First-principles data

crystal; system; theory; remark; energy of the uncleaved crystal above the bulk monoclinic phase (space group P21/c) [meV per cation]
freestanding HfO2 membrane with (101) faces and 5 cation layers, derived from the tetragonal P42/nmc polymorph; indexed with a = 3.6 Å, b = 3.6 Å, c = 5.2 Å, coverage of 4 HF per 45 Å² on each surface; LDA on r2SCAN+rVV10 geometries; not checked against measurements; 114.6